DFT results

r2SCAN+rVV10 gives the band of the antisymmetric C-H stretch of CH2 bonded to C and N (mixed with the symmetric C-H stretch of CH3 bonded to C; 2 modes per cell) at the reacting site after the step O-H* + O-Hf(NEtMe)3* → (O)2Hf(NEtMe)2* + HNEtMe (earlier: Hf(NEtMe)4 binds at O-H and loses NEtMe as HNEtMe) on a-SiO2 (4.1 OH/nm²) (A_cell = 1.5 nm²) (remark: such values missed their lab check in r2SCAN+rVV10; one small patch, and a learned potential made the glass; the product may have lower forms) a harmonic wavenumber (intensity-weighted mean) of 3022 cm-1, an anharmonic wavenumber (Morse estimate) of 2893 cm-1 and a harmonic wavenumber with D in place of H of 2206 cm-1.
LAK on r2SCAN geometries gives an O atom (bonded to 1 In and 3 Zn; 3.54 Å from the defect) at an O vacancy (charge +2; the missing O was bonded to 2 In and 1 Zn; nearest metals Zn at 2.1 Å, In at 2.4 Å, In at 2.4 Å, Zn at 3.0 Å and In at 3.3 Å) in amorphous InGaZnO_x (In/Ga/Zn molar ratio 5/1/6) (remark: such values missed their lab check; a learned potential made the glass; includes a lasting rearrangement of the glass; the sign means little, as η is near 1) a quadrupole coupling C_Q of ¹⁷O of -2.13 MHz.
r2SCAN+rVV10 predicts that a fully strained (unrelaxed in-plane) epitaxial Fe layer on Au(110) (3 atomic layers) (remark: two layers have merged into one denser, buckled layer) has a work function of 4.25 eV, a shortest distance from the first layer to substrate Au of 2.67 Å, a Bader charge per atom of the first layer of 0.38 e, a magnitude of the top layer's Hirshfeld spin moment per atom of 3.12 μB and a top layer's d-band centre relative to the Fermi level of -1.24 eV.
r²SCAN predicts that an In atom (bonded to 4 O and 1 H; to 6 O without the defect; 1.93 Å from the defect) at interstitial H (charge -1; as H on metal; nearest metals In at 1.9 Å, In at 1.9 Å, Zn at 2.9 Å, Ga at 3.1 Å and Zn at 3.7 Å) in amorphous InGaZnO4 (cooled at 270 K/ps) (remark: such values missed their lab check, which had only other elements; a learned potential made the glass; usually not the lowest form at this charge; the sign means little, as η is near 1) has a quadrupole coupling C_Q of ¹¹⁵In of 227 MHz and a field-gradient asymmetry η of 0.99.
harmonic transition-state theory on r2SCAN+rVV10//rev-vdW-DF2 predicts that *SiI4 → *SiI3 + *I on the Co/Si-terminated CoSi(100) facet (remark: the same calculation in rev-vdW-DF2 missed its lab check on barriers; an adsorbate has partly split; the slab's lower magnetic state isn't used; further bonds break past the saddle) has a log10 of the forward rate constant in s⁻¹ (200 °C) of 12.2, a log10 of the forward rate constant in s⁻¹ (300 °C) of 12.2 and a log10 of the forward rate constant in s⁻¹ (400 °C) of 12.3.
CCSD(T) with measured sublimation enthalpies and rev-vdW-DF2's formation energy of the solid gives the reaction Ni(dmap)2(g) + 1/2 Si2Cl6(g) → NiSi(s) + CH3N(CH3)CH2C(CH3)O(g) + CH3NCH2(g) + 3/2 C2H2(g) + 3 HCl(g) + H2O(g) (dmap: 1-dimethylamino-2-propoxide) a reaction enthalpy at 298 K of 6.20 eV.
r2SCAN+rVV10 predicts that the reaction O-[C4H12NSi]* + Hf(NMe2)4 → O-Hf(NMe2)3* + [C4H12NSi]NMe2 (Hf(NMe2)4 = tetrakis(dimethylamido)hafnium) at a full inhibitor layer of bis(dimethylamino)dimethylsilane (bound by SiMe2(NMe2)2 + H* → SiC4H12N* + C2H7N; 1.7 per nm²) on amorphous HfO2 surface with an OH density of 6.7 nm⁻² (slab cell with a surface area of 1.19 nm²) (remark: an unconfirmed saddle; one patch of a glass that a learned potential made; other bonds change too) has a reacting Si-N distance at the transition state of 2.74 Å, a reacting Hf-O distance at the transition state of 2.34 Å, a reacting Si-O distance at the transition state of 1.66 Å and a reacting Hf-N distance at the transition state of 2.15 Å.
r²SCAN gives an In atom (bonded to 6 O at 2.11 to 2.27 Å) in amorphous InGaZnO_x (In/Ga/Zn molar ratio 2/2/1) (quenched sample no. 5, free of defects) (remark: such values missed their lab check, which had only other elements; a learned potential made the glass) a quadrupole coupling C_Q of ¹¹⁵In of -131 MHz and a field-gradient asymmetry η of 0.29.
rev-vdW-DF2 predicts that IrCl* on Ir(111) has a shortest bond from adsorbate Ir to surface Ir of 2.46 Å and a Ir-Cl bond length within the adsorbate of 2.20 Å.
ωB97M-V//ωB97X-D3(BJ) predicts that gaseous SiEtCl (name: chloro(ethyl)silicon) (remark: not checked against measurements) has a vertical ionization energy of 8.76 eV, an adiabatic ionization energy of 8.37 eV, a vertical electron affinity of 0.56 eV and an anion vertical detachment energy of 0.95 eV.
ωB97M-V without VV10//ωB97X-D3(BJ) predicts that gaseous IrOBr4 (name: tetrabromooxoiridium) has a dipole moment of 0.73 D.
transition-state theory on rev-vdW-DF2//r2SCAN+rVV10 predicts that the reaction Ru(EtCp)* + H2 → RuH(EtCp)* + H* (with that H on an atom that held the fragment) on amorphous WO3 with 4.1 OH per nm² (a model of tungsten's native oxide), carrying the product of O-H* + Ru(EtCp)2 → O-Ru(EtCp)* + EtCpH (1.46 nm² supercell, gas pressure 10 Pa) (remark: not checked against measurements; may be too low, as electrons probably enter the slab's coarsely sampled conduction band; one patch of a glass that a learned potential made; the product can fall back, so it assumes a further step that takes 1 s) has a log10 of the net rate per site in s⁻¹, ignoring competing reactions (150 °C) of -16.5, a log10 of the net rate per site in s⁻¹, ignoring competing reactions (250 °C) of -15.3, a log10 of the net rate per site in s⁻¹, ignoring competing reactions (350 °C) of -14.6 and a log10 of the net rate per site in s⁻¹, ignoring competing reactions (450 °C) of -14.0.